Computed values

compound & symmetry & case & functional & surface energy γ [J/m2] \\
\hline
Pt8Sn & I4/mmm & (100) surface, 8.4 Å film & DFT (PBEsol) & 2.21 \\